| Crystal | Symmetry | Case | Theory | Shortest C-Si interatomic distance [angstrom] | Shortest C-Ni interatomic distance [angstrom] | Distance from C to the nearest ideal Si lattice site [angstrom] | Jump length of C [angstrom] |
|---|---|---|---|---|---|---|---|
| nickel monosilicide (NiSi) | Pnma | carbon diffusing interstitially, rate-limiting transition state for 3D diffusion, C with 3 Si and 3 Ni neighbors | r²SCAN | 1.79 | 2.05 | 1.36 | 1.60 |